{"formula": "tin lead telluride SnPbTe₂", "sg": "#123", "case": "m/n superlattice, m = 1, n = 1", "xc": "HSE", "volumetric mass density [g/cm³]": 7.222, "⟨dNN⟩ [Å]": 3.220, "lattice parameter a [Å]": 4.555, "length of lattice vector c [Å]": 6.441, "average distance d_avg from Pb to the 6 nearest atoms [Å]": 3.221, "average distance d_avg from Sn to the 6 nearest atoms [Å]": 3.221}
{"formula": "Ca2MgBeSb2H2", "sg": "P3m1", "case": "1 + 1 superlattice", "xc": "HSE", "E_form [eV atom⁻¹]": -0.59}
{"formula": "Co-Ag-Cu compound CoAgCu₄", "sg": "#12", "case": "m/n superlattice, m = 2, n = 2", "xc": "HISS", "net spin moment [Bohr magnetons per atom]": 0.33}
{"formula": "Ba₈PbGeP₂", "sg": "#123", "case": "m/n superlattice, m = 1, n = 1", "xc": "GGA-PBEsol", "elastic tensor component C33 [GPa]": 53.57, "elastic tensor component C44 [GPa]": 5.40, "Voigt-Reuss-Hill Poisson ratio ν_VRH": 0.332, "longitudinal wave velocity of the polycrystalline aggregate [km s⁻¹]": 2.788, "isotropic aggregate VS [km s⁻¹]": 1.397, "Debye temperature from elastic constants [K]": 136.6}
{"formula": "Y-Pd-Pb compound Y₂PdPb", "sg": "#11", "xc": "SCAN", "remark": "doubtful: it includes the strain energy of another functional's geometry", "E_form [eV atom⁻¹]": -0.95}
{"formula": "TiTaCN", "sg": "#12", "xc": "HISS", "density of states within about 0.4 eV of the Fermi energy [states/eV per atom]": 0.282}
{"formula": "cubic CaSiO3 perovskite", "sg": "Pm-3m", "xc": "LDA", "remark": "doubtful: it includes the strain energy of another functional's geometry", "E_form [eV atom⁻¹]": -3.31, "measured": "CaSiO3 (wollastonite, P-1): formation enthalpy = -1630 kJ/mol (298 K, derived from reaction equilibria, phase equilibrium experiments)"}
{"formula": "hafnium vanadium selenide HfVSe₄", "sg": "#164", "case": "m/n superlattice, m = 1, n = 1", "xc": "r2SCAN+D3(BJ)", "mean atomic volume [Å3/atom]": 22.7}
{"formula": "ZrHfCrSe", "sg": "Pmma", "case": "2 + 2 superlattice", "xc": "GGA-PBEsol", "density of states within about 0.4 eV of the Fermi energy [states/eV per atom]": 0.885, "near-EF spin polarization [%]": 20.03, "largest local magnetic moment (spin contribution) [μB]": 2.265}
{"formula": "AlGaSSe₂", "sg": "#25", "case": "m/n superlattice, m = 2, n = 2", "xc": "HSE", "average distance d_avg from Al to the 4 nearest atoms [Å]": 2.378}
{"formula": "ordered Hf₂In₀.₅Ga₀.₅", "sg": "#12", "xc": "PET-OMat-S (machine-learned potential)", "E_form [eV atom⁻¹]": -0.22}
{"formula": "Ti-Sn-Pb compound Ti₆SnPb", "sg": "#147", "case": "m/n superlattice, m = 3, n = 3", "xc": "HSE", "E_form [eV atom⁻¹]": -0.19}